Nb3W6Ta2Mo (Immm) by r2SCAN meta-GGA → transverse speed of sound in a polycrystal 2.481 km/s, elastic Debye temperature 325.1 K